First-principles data

According to HSE06, Sb substituting for Fe in cubic perovskite SrFeO3 (Pm-3m) (1 in 7) (remark: doubtful: it includes the strain energy of another functional's geometry) has a ΔE_sub of -1.49 eV.
According to r2SCAN, As substituting for N (site 1 of 2) in Ta4CN3 (P-6m2) (1 in 12) has a ΔE_sub of 5.01 eV.
According to MACE-MPA-0 (machine-learned potential), In-site Cd in In2 Se1 (P6₃/mmc) (site fraction 1/16) has a ΔE_sub of 0.00 eV.
At the LDA level, Ni-site Fe in As1 Ni2 (Fm3̄m) (site fraction 1/16) (remark: doubtful: it includes the strain energy of another functional's geometry) shows a ΔE_sub of 0.20 eV.
According to MS1, Se substituting for Sb (site 5 of 5) in Ga5AlPSb5 (P1) (1 in 10) (remark: doubtful: it includes the strain energy of another functional's geometry) has a ΔE_sub of -0.34 eV.
According to HSE06, Fe-site Cu in Fe1 Li2 O4 Si1 (Pmn2₁) (site fraction 1/4) (remark: doubtful: it includes the strain energy of another functional's geometry) has a ΔE_sub of 2.58 eV.
At the PET-MAD-S 1.6 (machine-learned potential) level, Sn-site Ga (site 1 of 2) in Au1 In3 Ni6 Sn2 (Pmm2) (site fraction 1/4) shows a ΔE_sub of -0.12 eV.
At the HSE06 level, Ti substituting for Hf (site 2 of 2) in Hf2Ta3VC6 (P3m1) (1 in 8) (remark: doubtful: it includes the strain energy of another functional's geometry) shows a ΔE_sub of -0.05 eV.
According to HSE06, Pt substituting for Cd in CdSe (Fm-3m) (1 in 27) (remark: doubtful: it includes the strain energy of another functional's geometry) has a ΔE_sub of 0.88 eV.
According to PET-MAD-S 1.6 (machine-learned potential), Ge-site Bi (next to 4 Si) in ordered Si₀.₅Ge₀.₅ (Imm2) (site fraction 1/16) has a ΔE_sub of 1.49 eV.
At the r2SCAN+rVV10 level, B-site Au (6-fold site) in B4 Mg1 (Pnma) (site fraction 1/32) shows a ΔE_sub of 4.13 eV.
According to r2SCAN, P-site Sn (site 2 of 6) in ordered W₀.₂₅Mo₀.₇₅P₁.₅As₀.₅ (Cm) (site fraction 1/18) has a ΔE_sub of 2.35 eV.
At the MACE-MPA-0+D3(BJ) (machine-learned potential) level, Br-site Te (site 3 of 3) in Br3 Cl1 H2 Sc2 (P3m1) (site fraction 1/12) shows a ΔE_sub of 2.42 eV.
According to PET-MAD-S 1.6 (machine-learned potential), Mo-site Sb in Mo1 N4 Ti1 V2 (P3m1) (site fraction 1/4) has a ΔE_sub of 5.30 eV.
At the r2SCAN level, Ge-site Pb (site 2 of 2) in Ge1 Y2 (P31m) (site fraction 1/9) shows a ΔE_sub of 0.48 eV.
According to r2SCAN, Zn-site Bi in B1 F5 Zn1 (C2/c) (site fraction 1/4) has a ΔE_sub of 2.17 eV.
At the PET-MAD-S 1.6 (machine-learned potential) level, Cl-site I in Cl2 F1 H1 Sr2 (P4̄m2) (site fraction 1/16) shows a ΔE_sub of 1.67 eV.
According to optB88-vdW, Al-site Ge (site 2 of 3) in ordered In₀.₂Ga₀.₂Al₀.₆P (P1) (site fraction 1/12) (remark: doubtful: it includes the strain energy of another functional's geometry) has a ΔE_sub of 2.31 eV.
According to LAK, Bi-site Hg (site 1 of 2) in Bi4 Ge1 Te7 (P3̄m1) (site fraction 1/12) (remark: doubtful: it includes the strain energy of another functional's geometry) has a ΔE_sub of 0.97 eV.
According to MACE-MPA-0 (machine-learned potential), Te-site P (site 1 of 2) in ordered Cd₀.₈Hg₀.₂S₀.₆Te₀.₄ (Cm) (site fraction 1/6) has a ΔE_sub of 0.89 eV.
At the AM05 level, Pb substituting for In (site 6 of 6) in In6P2AsSb3 (Pmm2) (1 in 12) (remark: doubtful: it includes the strain energy of another functional's geometry) shows a ΔE_sub of 1.00 eV.
According to HSE06, Sc-site Nb in Pt2 Sc1 Y1 (Fm3̄m) (site fraction 1/8) (remark: doubtful: it includes the strain energy of another functional's geometry) has a ΔE_sub of 2.36 eV.
At the r2SCAN+D3(BJ)+SOC level, Sb-site S (site 5 of 5) in In7 P2 Sb5 (P1) (site fraction 1/10) (remark: doubtful: it includes the strain energy of another functional's geometry) shows a ΔE_sub of -0.30 eV.
According to PET-MAD-S 1.6 (machine-learned potential), Sb-site Sn in Au1 Sb1 (R3̄m) (site fraction 1/14) has a ΔE_sub of -0.08 eV.